Relaxed structures from a DFT study of interstitial H in amorphous In-Sn oxide (In:Sn = 9:1)

They can include metastable forms and reference structures, such as a clean host or a free molecule. Learned potentials proposed many of the starting structures, and made any amorphous part.

A periodic cell (HIn54O93Sn6, charge +1), relaxed in HSE06:
154
Lattice="12.6085 0 0 0 12.6085 0 0 0 12.6085" pbc="T T T"
In 6.277 1.643 0.037
O 12.178 8.555 0.109
O 9.231 9.546 0.138
O 10.132 6.632 0.42
O 5.895 11.045 0.491
In 5.933 4.708 0.709
In 12.262 6.225 0.654
In 4.221 9.738 0.736
O 0.114 11.829 0.751
In 1.049 9.818 0.883
O 2.708 11.117 0.858
In 11.869 2.851 0.995
In 8.329 11.199 0.97
In 2.501 0.509 1.246
O 9.84 3.895 1.223
O 7.459 0.409 1.486
O 4.646 0.994 1.451
O 2.216 6.308 1.469
In 10.604 8.666 1.552
O 1.222 2.191 1.668
O 6.775 2.995 1.692
In 8.758 2.169 1.812
In 2.262 4.146 1.752
In 6.918 8.046 1.93
O 0.044 4.611 2.001
O 4.728 8.149 1.989
O 4.35 4.194 2.075
In 9.207 5.708 2.051
O 10.782 1.387 2.217
O 7.034 5.846 2.268
Sn 5.806 12.174 2.348
O 12.092 9.916 2.548
O 9.752 11.295 2.5
O 11.848 7.177 2.627
O 8.94 7.865 2.596
In 11.695 12.009 2.563
O 2.119 9.159 2.817
O 7.148 10.561 2.828
Sn 3.021 7.39 2.899
In 5.294 2.714 3.158
O 4.563 10.863 3.167
O 2.195 0.297 3.297
O 5.965 0.884 3.936
O 8.874 2.705 3.851
O 2.26 3.726 3.905
In 12.182 5.453 3.942
In 1.078 2.006 3.955
In 0.299 8.707 4.048
O 9.952 5.638 4.06
In 5.966 5.949 4.122
O 6.684 8.031 4.088
In 2.761 11.08 4.137
O 1.476 6.782 4.163
In 8.703 10.962 4.251
O 12.22 0.358 4.373
In 10.503 1.613 4.503
O 4.046 6.64 4.478
O 11.91 3.213 4.567
In 5.794 9.807 4.573
In 8.856 7.471 4.721
O 5.611 4.019 4.762
O 9.57 9.335 5.073
O 1.095 10.44 5.144
In 8.82 4.258 5.22
O 9.229 0.064 5.314
In 2.502 5.235 5.342
O 7.586 5.954 5.498
O 3.997 9.757 5.64
O 6.931 11.204 5.609
O 11.879 7.938 5.688
In 7.023 0.835 5.755
O 0.391 5.202 6.025
O 3.078 12.526 5.965
In 0.759 12.276 6.142
O 1.155 1.849 6.259
O 7.69 2.79 6.268
In 12.151 3.36 6.73
In 4.241 8.084 6.848
O 5.275 1.797 6.908
O 10.516 1.758 6.917
In 5.798 3.905 6.853
O 3.466 4.065 6.864
In 10.556 9.144 6.912
In 3.137 1.903 6.971
O 10.149 4.403 6.958
O 2.49 6.75 7.146
O 6.332 8.742 7.114
O 11.653 11.559 7.148
In 0.419 7.095 7.174
O 9.24 7.403 7.198
O 5.108 6.238 7.307
In 3.633 11.113 7.387
Sn 9.824 12.467 7.358
O 7.789 0.265 7.704
In 7.175 6.881 7.654
O 9.251 10.539 7.735
In 7.16 10.6 7.752
In 8.85 2.975 7.992
O 7.429 4.756 8.023
O 1.748 11.787 8.123
O 12.105 8.833 8.288
In 10.142 5.971 8.374
O 3.484 9.298 8.362
Sn 3.538 5.556 8.489
O 5.395 11.621 8.459
In 5.752 1.083 8.847
O 12.54 3.231 8.794
O 12.133 6.242 8.861
In 0.019 10.823 8.919
O 3.57 1.594 9.134
O 4.884 4.259 9.235
O 10.127 0.215 9.325
O 7.241 2.44 9.373
O 2.248 4.545 9.572
In 11.581 1.737 9.742
O 9.766 2.77 9.848
O 7.046 6.747 9.789
In 2.317 0.135 10.016
O 3.546 7.092 10.004
O 7.513 10.315 9.958
O 0.253 0.068 10.136
In 6.784 4.437 10.084
In 0.289 4.785 10.229
O 9.54 5.415 10.2
O 9.909 8.203 10.306
Sn 3.039 9.203 10.324
O 1.116 9.568 10.257
In 8.541 1.002 10.511
In 12.09 8.239 10.546
O 11.247 10.48 10.564
O 3.535 11.223 10.569
In 3.535 3.302 10.77
Sn 9.307 10.072 10.766
In 5.702 11.103 10.806
O 6.381 0.433 10.859
In 5.64 7.365 11.092
O 4.912 9.24 11.209
O 0.638 6.562 11.376
In 8.691 6.888 11.44
O 5.384 3.225 11.695
In 9.625 3.886 11.669
O 9.246 11.948 11.745
O 2.475 1.429 11.778
In 11.484 12.193 11.784
O 11.42 1.643 11.881
H 1.662 1.924 11.948
O 11.759 4.313 11.924
O 7.636 4.952 11.941
In 2.701 6.385 11.996
O 8.386 2.147 12.232
O 2.307 4.252 12.215
O 4.734 5.979 12.231
O 2.645 8.606 12.324
O 7.13 7.82 12.516

A periodic cell (HIn54O93Sn6, charge +1), relaxed in r2SCAN:
154
Lattice="12.6085 0 0 0 12.6085 0 0 0 12.6085" pbc="T T T"
In 6.215 1.676 0.037
O 12.161 8.56 0.09
O 9.204 9.537 0.056
O 10.144 6.664 0.42
O 5.887 11.077 0.468
O 0.126 11.864 0.637
In 5.929 4.764 0.742
In 12.304 6.315 0.705
In 4.219 9.736 0.734
In 1.067 9.828 0.817
O 2.716 11.129 0.818
In 8.28 11.188 0.924
In 2.394 0.566 1.078
In 11.847 2.986 1.125
O 9.812 3.915 1.273
O 7.433 0.422 1.476
O 4.589 1.06 1.465
O 2.162 6.373 1.48
In 10.583 8.757 1.541
O 1.158 2.261 1.747
O 6.702 3.015 1.7
In 8.684 2.195 1.816
In 2.247 4.201 1.834
O 4.735 8.142 1.998
In 6.925 8.098 1.952
O 0.028 4.716 2.112
In 9.214 5.768 2.063
O 10.752 1.398 2.167
O 4.362 4.391 2.186
O 7.052 5.874 2.287
Sn 5.76 12.21 2.334
O 9.772 11.27 2.429
O 12.146 9.972 2.489
In 11.737 12.039 2.485
O 8.949 7.916 2.607
O 11.822 7.277 2.661
O 2.125 9.181 2.82
O 7.144 10.554 2.798
Sn 3.033 7.408 2.924
O 4.556 10.851 3.131
O 2.068 0.218 3.158
In 5.191 2.747 3.184
O 5.929 0.908 3.934
O 8.811 2.691 3.864
In 1.087 1.969 3.952
O 2.37 3.64 3.953
In 12.131 5.578 4.022
In 0.279 8.736 4.029
O 9.93 5.661 4.087
In 5.947 5.937 4.123
O 6.693 8.037 4.111
In 2.72 11.063 4.068
O 1.49 6.777 4.18
In 8.711 11.011 4.207
O 12.183 0.336 4.357
In 10.494 1.613 4.392
O 11.873 3.197 4.571
O 4.056 6.714 4.567
In 5.79 9.82 4.577
O 5.612 4.011 4.815
In 8.838 7.507 4.756
O 9.616 9.39 5.022
In 8.803 4.263 5.243
O 1.073 10.407 5.162
O 9.258 0.115 5.334
In 2.51 5.221 5.354
O 7.562 5.956 5.52
O 11.851 7.853 5.638
O 3.963 9.764 5.598
O 6.953 11.235 5.58
In 7 0.871 5.756
O 3.05 12.525 5.891
O 0.39 5.201 6.021
In 0.727 12.256 6.123
O 1.115 1.828 6.246
O 7.731 2.789 6.332
In 12.165 3.375 6.715
In 4.2 8.035 6.764
O 5.28 1.794 6.879
In 3.121 1.886 6.945
In 5.803 3.923 6.921
O 3.393 4.042 6.886
In 10.585 9.178 6.856
O 10.18 4.404 6.969
O 9.233 7.436 7.135
O 6.298 8.752 7.055
O 11.6 11.48 7.113
O 10.613 1.705 7.244
O 2.48 6.703 7.169
In 0.417 7.082 7.179
O 5.109 6.208 7.307
In 3.608 11.105 7.349
Sn 9.772 12.41 7.382
In 7.158 6.898 7.64
O 7.761 0.24 7.715
In 7.111 10.604 7.738
O 9.213 10.472 7.779
In 8.878 3.032 8.073
O 7.512 4.791 8.069
O 1.732 11.793 8.084
O 12.12 8.798 8.232
O 3.456 9.264 8.307
In 10.115 6.027 8.374
O 5.36 11.638 8.443
Sn 3.537 5.495 8.517
O 0.008 3.248 8.782
In 5.706 1.126 8.851
O 12.124 6.243 8.899
In 0.052 10.761 8.872
O 3.547 1.569 9.079
O 4.941 4.159 9.093
O 10.059 0.069 9.388
In 11.546 1.631 9.377
O 7.259 2.446 9.398
O 2.286 4.54 9.714
O 7.058 6.769 9.787
O 9.84 2.693 9.936
O 0.177 0.034 10.024
In 2.287 0.151 10.04
O 3.569 7.073 9.995
O 7.464 10.341 9.951
In 6.734 4.446 10.111
O 9.559 5.4 10.202
O 9.875 8.166 10.212
O 1.101 9.521 10.248
In 0.261 4.742 10.279
Sn 3.036 9.169 10.285
In 8.499 0.988 10.517
In 12.069 8.178 10.513
O 11.248 10.396 10.511
O 3.494 11.186 10.503
Sn 9.288 10.067 10.668
In 5.639 11.132 10.781
O 6.345 0.46 10.865
In 3.371 3.143 10.93
In 5.64 7.382 11.088
O 4.904 9.25 11.211
O 0.634 6.546 11.381
In 8.691 6.903 11.446
O 2.409 1.385 11.718
O 5.328 3.271 11.679
In 9.613 3.915 11.692
In 11.453 12.142 11.675
H 0.179 1.623 11.814
O 9.281 11.97 11.759
O 11.81 1.658 11.873
O 11.732 4.333 12.008
O 7.635 4.962 11.958
In 2.7 6.366 11.992
O 8.399 2.157 12.25
O 4.734 5.993 12.23
O 2.269 4.283 12.337
O 2.641 8.589 12.309
O 7.118 7.816 12.536

A periodic cell (HIn54O93Sn6, charge +1), relaxed in HSE06:
154
Lattice="12.6085 0 0 0 12.6085 0 0 0 12.6085" pbc="T T T"
In 6.225 1.676 0.019
O 12.174 8.538 0.099
O 9.228 9.586 0.166
O 10.127 6.643 0.424
O 5.844 11.069 0.485
In 5.905 4.735 0.719
In 12.278 6.279 0.667
In 4.184 9.761 0.723
O 0.072 11.825 0.654
In 1.038 9.832 0.848
O 2.676 11.142 0.852
In 8.366 11.246 1.019
In 2.449 0.592 1.096
In 11.863 2.982 1.091
O 9.809 3.916 1.228
O 7.426 0.436 1.448
O 4.628 1.041 1.448
O 2.198 6.361 1.494
In 10.592 8.664 1.541
O 1.171 2.267 1.731
O 6.739 3.017 1.667
In 8.708 2.193 1.787
In 2.251 4.199 1.822
In 6.896 8.066 1.926
O 4.717 8.191 1.998
O 10.774 1.429 2.136
O 4.354 4.255 2.133
O 0.015 4.712 2.074
In 9.186 5.732 2.053
O 7.019 5.861 2.274
Sn 5.779 12.197 2.323
O 12.07 9.951 2.505
In 11.731 12.035 2.496
O 8.92 7.88 2.587
O 9.743 11.454 2.568
O 11.836 7.249 2.65
O 2.102 9.195 2.805
O 7.159 10.6 2.819
Sn 3.018 7.434 2.92
O 2.15 0.296 3.18
In 5.279 2.727 3.17
O 4.562 10.887 3.173
O 8.838 2.709 3.83
O 5.974 0.899 3.924
In 1.085 1.996 3.944
O 2.26 3.729 3.94
In 12.147 5.564 3.986
In 0.282 8.754 4.033
O 9.93 5.652 4.063
In 5.948 5.94 4.13
O 6.67 8.046 4.09
In 2.734 11.124 4.079
O 1.481 6.83 4.189
O 12.207 0.353 4.331
In 10.493 1.597 4.349
In 8.698 11.012 4.286
O 4.043 6.663 4.496
O 11.86 3.176 4.581
In 5.782 9.829 4.567
In 8.812 7.492 4.71
O 5.627 4.01 4.8
O 9.576 9.348 5.032
O 1.084 10.46 5.12
In 8.809 4.255 5.228
O 9.268 0.136 5.359
In 2.493 5.256 5.351
O 7.575 5.957 5.495
O 3.99 9.746 5.633
O 6.937 11.224 5.602
O 11.877 7.921 5.663
In 6.997 0.86 5.771
O 3.06 12.526 5.923
O 0.36 5.222 5.997
In 0.733 12.271 6.134
O 1.13 1.831 6.243
O 7.732 2.781 6.303
In 12.165 3.377 6.699
In 4.229 8.059 6.836
O 5.28 1.795 6.887
In 5.798 3.911 6.905
O 3.389 4.052 6.863
In 10.542 9.127 6.875
In 3.124 1.894 6.958
O 10.163 4.368 6.951
O 6.322 8.739 7.127
O 11.622 11.526 7.136
O 2.477 6.711 7.178
In 0.414 7.095 7.177
O 9.236 7.392 7.18
O 10.61 1.702 7.275
O 5.101 6.22 7.301
In 3.616 11.108 7.363
Sn 9.779 12.416 7.386
O 7.766 0.246 7.714
In 7.166 6.878 7.656
O 9.205 10.492 7.691
In 7.121 10.602 7.764
O 7.499 4.771 8.043
In 8.859 2.994 8.051
O 1.737 11.769 8.095
O 12.079 8.796 8.257
O 3.467 9.281 8.338
In 10.137 5.958 8.352
Sn 3.536 5.485 8.506
O 5.37 11.629 8.455
O 12.584 3.259 8.765
In 5.701 1.111 8.853
O 12.127 6.223 8.868
In 0.039 10.758 8.87
O 3.546 1.544 9.072
O 4.946 4.165 9.061
O 10.047 0.066 9.394
In 11.535 1.632 9.359
O 7.25 2.432 9.39
O 2.293 4.506 9.687
O 7.03 6.732 9.792
O 9.826 2.683 9.915
O 0.182 0.045 10.01
In 2.294 0.134 10.044
O 3.561 7.06 10.002
O 7.514 10.374 9.989
In 6.728 4.429 10.082
O 9.554 5.395 10.186
O 1.104 9.509 10.219
In 0.276 4.749 10.253
O 9.873 8.192 10.318
Sn 3.036 9.174 10.298
In 8.499 0.971 10.513
In 12.068 8.199 10.527
O 11.242 10.41 10.528
O 3.504 11.183 10.534
Sn 9.296 10.069 10.785
In 5.659 11.12 10.812
O 6.353 0.449 10.863
In 3.349 3.139 10.946
In 5.639 7.376 11.097
O 4.907 9.24 11.2
O 0.628 6.544 11.368
In 8.676 6.863 11.431
O 2.419 1.373 11.718
O 5.308 3.256 11.664
In 9.611 3.9 11.661
In 11.472 12.158 11.664
H 0.205 1.619 11.79
O 9.312 11.98 11.799
O 11.842 1.658 11.861
O 7.614 4.939 11.928
O 11.731 4.326 11.969
In 2.697 6.384 12.005
O 8.406 2.147 12.226
O 2.267 4.307 12.323
O 4.73 6.027 12.274
O 2.631 8.608 12.305
O 7.142 7.824 12.515

A periodic cell (HIn54O93Sn6, charge -1), relaxed in r2SCAN:
154
Lattice="12.6085 0 0 0 12.6085 0 0 0 12.6085" pbc="T T T"
O 12.176 8.618 0.138
O 9.226 9.473 0.101
O 6.146 10.869 0.089
H 5.856 11.777 0.325
O 10.236 6.449 0.375
In 4.322 9.703 0.637
O 0.263 11.869 0.653
In 5.974 4.809 0.795
In 12.369 6.418 0.779
In 1.199 9.804 0.835
O 2.865 11.129 0.82
In 11.768 2.794 1.041
In 8.315 11.202 0.999
In 2.259 0.56 1.074
O 9.752 3.766 1.264
O 2.033 6.413 1.353
In 10.676 8.931 1.699
O 1.068 2.246 1.785
O 6.388 2.992 1.822
In 2.078 4.22 1.807
In 8.533 2.142 1.919
In 7.123 8.094 1.908
O 3.946 1.569 2.043
O 4.886 8.209 1.975
O 12.542 4.674 2.057
In 9.343 5.683 2.09
O 10.778 1.293 2.297
O 7.186 5.836 2.287
O 10.03 11.019 2.326
O 7.742 0.177 2.366
Sn 5.573 0.286 2.409
O 4.335 5.194 2.442
O 12.437 9.983 2.547
O 9.117 7.797 2.592
O 7.335 10.132 2.603
In 11.973 12.042 2.608
O 11.908 7.311 2.711
Sn 3.251 7.161 2.793
O 2.353 9.014 2.83
O 4.692 11.175 3.014
O 1.682 12.581 3.091
In 4.726 3.079 3.354
O 8.851 2.798 3.887
O 2.537 3.556 3.88
In 1.079 1.931 3.972
In 12.178 5.52 4.038
O 1.611 6.53 4.026
In 0.52 8.638 4.014
In 2.801 10.999 3.977
In 8.736 11.07 4.031
O 5.722 1.279 4.122
O 10.012 5.659 4.13
In 5.975 6.013 4.097
O 6.76 8.012 4.112
In 5.844 9.872 4.245
O 12.15 0.344 4.531
In 10.494 1.655 4.459
O 11.96 3.225 4.563
O 4.111 6.891 4.686
In 8.87 7.538 4.741
O 5.401 4.216 4.934
O 9.66 9.434 4.931
O 1.23 10.329 5.201
O 9.232 0.111 5.257
In 8.85 4.316 5.298
In 2.583 5.223 5.376
O 6.966 11.253 5.365
O 7.595 5.974 5.533
O 4.118 9.84 5.471
O 11.979 7.875 5.603
In 7.054 0.929 5.665
O 3.031 12.539 5.83
O 0.438 5.188 6.061
In 0.794 12.215 6.117
O 1.159 1.863 6.237
O 7.685 2.864 6.321
In 4.291 8.038 6.611
In 12.168 3.348 6.752
In 10.665 9.249 6.752
O 5.265 1.845 6.883
O 3.336 4.049 6.939
O 10.486 1.804 6.951
In 3.133 1.879 6.963
In 5.812 3.957 6.969
O 10.207 4.456 7.019
O 2.509 6.729 7.147
O 9.287 7.489 7.108
O 6.346 8.718 7.058
O 11.651 11.535 7.125
In 0.457 7.116 7.192
In 3.599 11.065 7.244
Sn 9.814 12.492 7.323
O 5.13 6.21 7.361
In 7.183 10.597 7.503
O 7.745 0.253 7.605
In 7.197 6.896 7.643
O 9.261 10.553 7.601
In 8.89 3.019 8.055
O 7.538 4.791 8.101
O 1.76 11.79 8.093
O 12.118 8.857 8.21
O 3.469 9.218 8.201
O 5.398 11.577 8.274
In 10.132 6.098 8.391
Sn 3.522 5.52 8.509
In 5.753 1.073 8.763
O 12.529 3.192 8.833
O 12.159 6.293 8.89
In 0.022 10.828 8.912
O 3.555 1.558 9.071
O 4.909 4.181 9.136
O 10.072 0.219 9.315
O 7.241 2.427 9.375
O 2.266 4.582 9.755
O 7.134 6.728 9.792
O 7.544 10.218 9.763
In 11.553 1.725 9.854
O 9.707 2.74 9.973
O 3.542 7.056 9.983
In 2.327 0.128 10.064
In 6.741 4.397 10.123
O 0.226 0.034 10.154
In 0.212 4.772 10.242
O 9.72 5.416 10.236
O 9.919 8.15 10.22
Sn 3.044 9.134 10.197
O 1.107 9.515 10.225
In 5.703 11.003 10.436
O 3.541 11.128 10.394
In 12.075 8.205 10.544
O 11.211 10.436 10.541
In 8.483 0.984 10.577
O 6.309 0.368 10.728
Sn 9.257 10.011 10.742
In 3.409 3.123 10.866
In 5.691 7.333 11.057
O 4.928 9.186 11.086
O 0.603 6.534 11.401
In 8.772 6.855 11.47
O 2.711 1.298 11.745
O 5.34 3.317 11.678
In 9.645 3.901 11.732
O 9.152 11.889 11.743
In 11.447 12.099 11.812
O 11.793 4.098 11.912
In 2.705 6.315 11.928
O 11.187 1.516 11.958
O 7.678 4.892 11.952
O 4.758 5.99 12.233
O 2.694 8.591 12.261
O 8.134 1.97 12.407
O 2.416 4.227 12.383
O 7.17 7.733 12.492
In 6.017 1.626 12.579

A periodic cell (HIn54O93Sn6, charge -1), relaxed in HSE06:
154
Lattice="12.6085 0 0 0 12.6085 0 0 0 12.6085" pbc="T T T"
O 6.119 10.854 0.089
O 12.187 8.634 0.169
O 9.236 9.517 0.166
H 5.84 11.758 0.323
O 10.242 6.423 0.366
In 4.306 9.704 0.605
O 0.255 11.863 0.67
In 5.989 4.826 0.787
In 12.367 6.454 0.796
O 2.862 11.13 0.848
In 1.205 9.814 0.877
In 11.754 2.784 1.016
In 8.342 11.243 1.045
In 2.267 0.572 1.089
O 9.745 3.76 1.231
O 2.05 6.414 1.365
In 10.684 8.954 1.736
O 1.049 2.255 1.777
O 6.375 3.023 1.81
In 2.028 4.228 1.804
In 8.509 2.169 1.908
In 7.129 8.114 1.895
O 12.518 4.695 2.041
O 4.88 8.235 1.953
O 3.931 1.589 2.078
In 9.347 5.68 2.074
O 7.732 0.217 2.332
O 10.799 1.293 2.288
O 7.208 5.85 2.267
Sn 5.565 0.318 2.397
O 10.036 11.027 2.391
O 4.394 5.261 2.474
O 9.119 7.799 2.576
O 12.44 9.994 2.571
O 7.351 10.146 2.618
In 11.978 12.051 2.619
O 11.917 7.33 2.726
Sn 3.264 7.17 2.801
O 2.354 9.01 2.842
O 4.701 11.225 3.055
O 1.695 12.607 3.099
In 4.729 3.101 3.348
O 2.526 3.588 3.847
O 8.884 2.815 3.864
In 1.078 1.942 3.968
In 12.177 5.53 4.03
O 1.616 6.529 4.023
In 0.54 8.654 4.03
In 2.819 11.037 3.996
O 5.754 1.304 4.105
O 10.012 5.655 4.109
In 5.957 6.016 4.07
O 6.739 8.016 4.083
In 8.751 11.03 4.081
In 5.844 9.887 4.234
In 10.498 1.646 4.434
O 12.161 0.348 4.531
O 11.966 3.209 4.562
O 4.106 6.908 4.696
In 8.835 7.516 4.699
O 5.402 4.224 4.931
O 9.641 9.375 4.958
O 9.241 0.107 5.242
O 1.253 10.358 5.189
In 8.842 4.314 5.282
In 2.567 5.234 5.378
O 6.977 11.237 5.368
O 7.594 5.974 5.5
O 4.142 9.843 5.485
O 12.017 7.906 5.626
In 7.055 0.923 5.657
O 3.037 12.537 5.863
O 0.416 5.189 6.042
In 0.797 12.22 6.126
O 1.176 1.865 6.227
O 7.681 2.859 6.295
In 4.309 8.038 6.615
In 12.164 3.336 6.737
In 10.623 9.181 6.784
O 5.259 1.848 6.893
O 10.473 1.795 6.946
O 3.321 4.053 6.927
In 3.134 1.882 6.978
In 5.806 3.95 6.958
O 10.189 4.422 6.995
O 6.367 8.706 7.082
O 11.664 11.571 7.148
O 2.498 6.716 7.163
In 0.457 7.112 7.204
O 9.284 7.439 7.15
In 3.601 11.054 7.254
Sn 9.818 12.491 7.311
O 5.12 6.219 7.37
In 7.189 10.592 7.505
O 9.259 10.561 7.546
O 7.747 0.248 7.576
In 7.194 6.878 7.654
In 8.871 2.985 8.032
O 7.527 4.774 8.083
O 1.762 11.759 8.1
O 12.084 8.847 8.228
O 3.48 9.208 8.2
O 5.407 11.562 8.281
In 10.151 6.027 8.37
Sn 3.518 5.51 8.509
In 5.75 1.058 8.759
O 12.496 3.193 8.819
O 12.161 6.26 8.871
In 0.012 10.818 8.908
O 3.551 1.532 9.071
O 4.913 4.181 9.105
O 10.049 0.232 9.301
O 7.234 2.409 9.36
In 11.534 1.724 9.841
O 2.272 4.547 9.752
O 7.115 6.703 9.793
O 7.582 10.239 9.79
O 9.688 2.741 9.958
O 3.511 7.039 9.992
O 0.229 0.038 10.138
In 2.329 0.107 10.065
In 6.729 4.375 10.103
In 0.224 4.769 10.234
O 9.719 5.423 10.226
Sn 3.043 9.121 10.186
O 1.108 9.488 10.191
O 9.93 8.178 10.309
In 5.716 10.989 10.437
O 3.544 11.11 10.402
In 8.486 0.979 10.583
In 12.073 8.222 10.581
O 11.208 10.454 10.556
O 6.315 0.353 10.715
Sn 9.262 10.023 10.813
In 3.39 3.109 10.895
In 5.705 7.328 11.07
O 4.929 9.168 11.057
O 0.588 6.53 11.415
In 8.773 6.834 11.46
O 2.682 1.288 11.745
O 5.325 3.293 11.656
In 9.651 3.906 11.706
O 9.163 11.901 11.771
In 11.479 12.107 11.805
O 11.185 1.502 11.937
O 11.794 4.051 11.867
O 7.669 4.877 11.92
In 2.707 6.325 11.943
O 4.764 5.993 12.232
O 2.687 8.605 12.25
O 8.119 1.969 12.396
O 2.434 4.243 12.401
O 7.195 7.736 12.484
In 6.024 1.619 12.563

A periodic cell (HIn54O93Sn6, charge -1), relaxed in r2SCAN:
154
Lattice="12.6085 0 0 0 12.6085 0 0 0 12.6085" pbc="T T T"
O 10.249 6.208 0.245
O 12.168 8.625 0.16
O 6.118 11.016 0.171
In 4.424 9.814 0.744
O 0.25 11.871 0.728
H 4.073 2.769 0.801
In 6.02 4.73 0.815
In 12.403 6.453 0.826
In 1.237 9.759 0.922
O 2.839 11.136 0.872
In 8.152 11.063 0.872
In 2.165 0.546 1.045
In 11.627 2.691 1.048
O 9.694 3.678 1.231
O 2.057 6.279 1.405
O 3.56 2.535 1.617
In 1.978 4.063 1.658
In 10.659 8.938 1.682
O 0.878 2.134 1.799
O 6.401 2.955 1.94
In 7.095 8.002 1.932
In 8.454 2.079 2.002
O 12.47 4.634 1.993
O 4.879 8.186 1.981
In 9.379 5.61 2.091
O 9.935 10.95 2.165
O 7.261 5.769 2.297
Sn 5.646 0.098 2.408
O 10.628 1.228 2.362
O 7.708 0.041 2.504
O 4.49 5.317 2.541
O 9.153 7.732 2.523
O 7.336 10.027 2.598
O 12.393 9.999 2.594
In 11.766 12.014 2.561
O 11.914 7.303 2.713
Sn 3.284 7.111 2.815
O 2.331 8.957 2.819
O 4.751 11.004 3.018
O 2.28 0.276 3.159
In 4.737 3.1 3.355
O 8.886 2.776 3.929
O 2.54 3.598 3.897
In 1.151 1.944 3.995
In 12.22 5.468 4.03
In 0.547 8.642 4.03
In 2.895 11.073 4.05
In 8.693 11.074 3.958
O 5.533 1.198 4.093
O 10.055 5.621 4.134
In 5.987 5.974 4.097
O 1.602 6.526 4.06
O 6.8 7.947 4.115
In 5.883 9.773 4.345
O 12.299 0.328 4.401
In 10.539 1.631 4.52
O 12.001 3.212 4.583
O 4.118 6.889 4.747
In 8.926 7.51 4.707
O 5.512 4.154 4.937
O 9.639 9.445 4.911
O 9.32 0.024 5.246
O 1.263 10.383 5.152
In 8.86 4.294 5.333
In 2.595 5.218 5.405
O 6.957 11.275 5.356
O 7.638 5.968 5.523
O 4.123 9.854 5.525
In 6.989 0.916 5.64
O 12.002 7.899 5.619
O 3.07 12.526 5.931
O 0.451 5.175 6.099
In 0.824 12.226 6.132
O 1.179 1.852 6.274
O 7.721 2.799 6.346
In 4.272 8.035 6.639
In 10.673 9.265 6.735
In 12.185 3.335 6.794
O 5.293 1.818 6.896
O 10.505 1.793 6.878
O 3.476 4.042 6.936
In 3.159 1.877 6.996
In 5.841 3.925 6.963
O 6.369 8.742 6.961
O 10.214 4.441 7.067
O 9.318 7.496 7.083
O 11.668 11.533 7.109
O 2.523 6.711 7.178
In 0.467 7.099 7.215
In 3.633 11.056 7.337
Sn 9.825 12.49 7.333
O 5.161 6.228 7.398
In 7.188 10.606 7.536
O 7.751 0.225 7.569
In 7.221 6.929 7.602
O 9.296 10.538 7.707
O 7.536 4.801 8.009
In 8.936 2.971 8.088
O 1.763 11.785 8.134
O 12.145 8.853 8.199
O 3.492 9.198 8.262
O 5.422 11.567 8.336
In 10.173 6.131 8.395
Sn 3.593 5.528 8.531
In 5.813 1.048 8.769
O 12.488 3.182 8.867
In 0.04 10.828 8.914
O 12.182 6.28 8.952
O 3.584 1.549 9.095
O 10.071 0.331 9.304
O 4.957 4.225 9.328
O 7.262 2.45 9.391
O 2.276 4.467 9.541
O 7.495 10.153 9.746
O 7.083 6.801 9.768
In 6.924 4.52 10.028
O 3.508 7.038 10.034
In 2.325 0.122 10.084
In 11.56 1.82 10.064
O 9.673 2.799 10.087
O 9.425 5.464 10.144
O 9.962 8.116 10.118
O 0.211 0.046 10.212
O 1.123 9.512 10.245
In 0.367 4.733 10.288
Sn 3.066 9.15 10.271
O 3.563 11.137 10.435
In 12.107 8.183 10.52
O 11.232 10.397 10.498
Sn 9.267 9.994 10.606
In 5.742 10.999 10.602
O 6.329 0.381 10.714
In 8.541 1.023 10.692
In 3.423 3.138 10.8
In 5.621 7.266 11.09
O 4.937 9.16 11.157
O 0.575 6.526 11.443
In 8.758 7.006 11.481
O 11.819 3.804 11.739
In 9.723 4.144 11.741
O 9.145 11.777 11.683
O 2.661 1.3 11.758
In 11.458 11.992 11.818
O 7.629 4.78 11.959
In 2.707 6.349 11.991
O 11.004 1.345 12.064
O 5.081 3.11 12.054
O 2.172 4.263 12.16
O 4.731 5.85 12.229
O 2.705 8.585 12.329
O 7.095 7.584 12.537
In 5.939 1.357 12.596
O 7.991 1.623 12.604
O 9.185 9.3 12.551
